Computed values

Q: What does r2SCAN+rVV10 give for the (010) surface of Y3Pd2Ag3 (Cmcm)?
A: The surface energy γ is 1.3 J/m².

Task: estimate the HSE06 result for ZnInGaO4 (Cm).
Answer: theoretical band-gap energy 3.0 eV
Experimentally, ZnInGaO4 (R-3m) has a band gap of 3.5 eV (single crystal).

Q: What does r2SCAN give for the (103) surface of La3BiO2 (I4/mmm)?
A: The work function is 2.6 eV.

Task: estimate the r2SCAN result for Y2NiAl4Ge2 (I4/mmm).
Answer: volume per atom 18 A^3/atom

Task: estimate the r2SCAN result for Zn2Si2As3P (C2).
Answer: rigidity modulus 51 GPa and elastic modulus 127 GPa

Task: estimate the r2SCAN+rVV10 result for K2Ag2GeS4 (Fddd).
Answer: rigidity modulus 13 GPa and elastic modulus 34 GPa

Q: What does r2SCAN give for Rb2HfF6 (P-3m1)?
A: The crystallographic density D_x is 4.99 g cm⁻³, the energy above the convex hull of competing phases is -21 meV/atom and the E_coh per atom is 5.16 eV/atom.

Q: What does r2SCAN give for Y2Ge5 (Pmmn)?
A: The magnetic moment is 0.0 μB/atom.

Task: estimate the r2SCAN result for Ca3Al3TaSi2O14 (P321).
Answer: rigidity modulus 51 GPa and elastic modulus 134 GPa

Task: estimate the r2SCAN result for LaOs4Ge6 (I-42m).
Answer: ΔH_f -0.3 eV/atom

Q: What does r2SCAN, for its lowest face give for La5Si4 (P41212)?
A: The surface energy is 0.91 J/m² and the work function Φ is 2.72 eV.

Task: estimate the HSE06 result for Ba3In2O6 (I4/mmm).
Answer: N_v*K* (electrons, HSE06) 1.1, smallest principal electron effective mass (HSE06) 0.30 m0, m_e* (HSE06, heaviest direction) 0.91 m0, minimum vertical separation between the two lowest conduction bands near the CBM (HSE06) 1.52 eV, assured electron Fermi-surface complexity factor N_v*K* at the HSE06 level 1.1 and assured DOS mass m_d* for electrons from HSE06 0.41 m0

Q: What does r2SCAN give for Mg36FeIr17 (P4/mmm)?
A: The B_0 is 79 GPa.

Q: What does HSE06 give for Rh2Cd2B (Cmcm)?
A: The theoretical band-gap energy is 0.0 eV.

Task: estimate the r2SCAN+rVV10 result for Ti2Ge (I4/mmm).
Answer: magnetic moment 0.0 μB/atom

Task: estimate the r2SCAN+U result for Cu8Mn7PdO16 (P-1).
Answer: rigidity modulus 43 GPa and elastic modulus 116 GPa

Task: estimate the r2SCAN result for the (201) surface of Ta7Nb5 (Cmmm).
Answer: H2O adsorption energy ΔE_ads in the molecular state from r2SCAN -0.78 eV

Q: What does r2SCAN give for the (112) surface of TiNi2B4 (Immm) (remark: on (112), O next to Ti, H to B and Ti)?
A: The energy barrier for H2O dissociation from the molecularly adsorbed state (r²SCAN) is 0.75 eV, the E_TS(H2O dissociation, r²SCAN) is -0.104 eV and the r2SCAN final-state (FS) energy of H2O split into neighbouring adsorbates is -0.99 eV.

Q: What does r2SCAN+rVV10 give for the (10-10) surface of Bi4SnS7 (P-3m1) (remark: perhaps lowered by a distortion)?
A: The surface energy γ is 0.4 J/m².

Task: estimate the r2SCAN result for Co2PdPt3 (P4/mmm).
Answer: volume per atom 14 A^3/atom

Q: What does r2SCAN+rVV10 give for K2Cd(N3)4 (C2/m)?
A: The crystallographic density D_x is 2.61 g cm⁻³, the energy above the convex hull of competing phases is 200 meV/atom and the E_coh per atom is 4.00 eV/atom.

Task: estimate the r2SCAN+rVV10 result for SnSb2Te4 (R-3m).
Answer: crystallographic density D_x 6.34 g cm⁻³, energy above the convex hull of competing phases 0 meV/atom and E_coh per atom 2.87 eV/atom
Measurements on it find a density of 6.493 g/cm³ (trigonal, calculated from lattice parameters).

Q: What does r2SCAN give for the (100) surface of SrIr4B4 (P42/n)?
A: The r2SCAN-calculated oxygen adsorption energy ΔE_O is -1.32 eV, the r2SCAN-calculated carbon adsorption energy ΔE_C is 2.22 eV and the E_ads(C) − E_ads(O) (r2SCAN) is 3.54 eV.

Task: estimate the r2SCAN result for Cu8Ga7MoO16 (P1).
Answer: crystallographic density D_x 5.95 g cm⁻³, energy above the convex hull of competing phases 246 meV/atom, E_coh per atom 4.47 eV/atom and total density of states (TDOS) at E_F 0.10 per eV per atom